Simulation summary

Q: What does HSEsol+SOC give for monoclinic MgCu2SnSe3Te (Cm)?
A: The mean electron mass is 0.12 electron masses.

Task: estimate the r2SCAN meta-GGA result for monoclinic In3AlSb3As (Cm) (-1% [100] uniaxial strain) (remark: without LO-TO splitting).
Answer: top optical phonon 323 cm⁻¹